DFT results

crystal  space group  theory  calculated energy gap [eV]
Cs₃Ta₅O₁₄  P31m, no. 157  DFT (r2SCAN)  4.83
CaCN2  R-3m  hybrid DFT (HSE06)  4.82
In₂SiClF₅  I4mm, no. 107  hybrid DFT (HSE06)  3.85
Sr₃Ir₂As₄  C2/m, no. 12  hybrid DFT (HSE06)  0.00
CrGe₂  Pnma, no. 62  DFT (r2SCAN)  0.00
Cs₃La₂PuS₆  C2/m, no. 12  hybrid DFT (HSE06)  2.47
Nb3AuSn  P21/m  DFT (r2SCAN)  0.00
K₂NaPu₃O₁₂  R3̄m, no. 166  DFT (r2SCAN)  1.15